r2SCAN+D3(BJ) predicts that a 2D form of monoclinic Pt2ZrS6 [C2/m, No. 12] (layer count 1) has a cleaving energy of 0.39 J/m2.

DFT (LDA) gives a sheet of GeBiTe3 [P21/m] (1 layer) a cleaving energy of 0.42 J/m2.

r2SCAN+D3(BJ) gives a 2D form of rhombohedral MgI2 [R-3m, No. 166] (2 monolayers) a cleaving energy of 0.20 J/m2.

HSE06+D3 predicts that a 2D form of monoclinic GaRhSe3 [P21/m, No. 11] (2 monolayers) has a cleaving energy of 0.24 J/m2.